Computed values

At the DFT-LDA level, IrCa2O4 in Cmmm, no. 65 shows a D(E) averaged from about 0.4 eV below to about 0.4 eV above EF of 0.426 states/eV per atom.
At the GGA-PBEsol level, Cd substituting for Al (Cd_Al) (next to 8 Al, 2 Cu and 2 Ti) in Al9CuAgTi in P4mm, no. 99 (on 1 of 36 sublattice sites) shows a D(E) averaged from about 0.4 eV below to about 0.4 eV above EF of 0.396 states/eV per atom.
According to r²SCAN, GaCo4Mn3 in I4/mmm, no. 139 has a D(E) averaged from about 0.4 eV below to about 0.4 eV above EF of 0.780 states/eV per atom, a spin polarization P close to the Fermi level of 38.76 % and a highest spin magnetic moment among all atomic sites of 3.189 μB.
At the HSE level, V4MoRh5 in P4/mmm shows a D(E) averaged from about 0.4 eV below to about 0.4 eV above EF of 0.746 states/eV per atom, a polycrystalline shear modulus in the Voigt-Reuss-Hill approximation of 106.5 GPa, a polycrystalline Young's modulus (Hill) of 283.1 GPa, an elastic modulus C11 of 469.6 GPa, an elastic modulus C12 of 168.8 GPa and an elastic modulus C13 of 188.7 GPa.